* praseodymium stannate(211) slab [Fd-3m]: DFT (r2SCAN) (remark: may be polar) surface formation energy 1.90 J/m²
* ordered W0.5Mo0.5(001) slab [Cmmm]: DFT (r2SCAN) surface formation energy 3.27 J/m²
* Mg6Ni [Cmcm], (100) surface, no spin: DFT (r2SCAN) surface formation energy 0.88 J/m²
* In2Ag5(101) slab [Cccm]: DFT (r2SCAN) surface formation energy 0.80 J/m²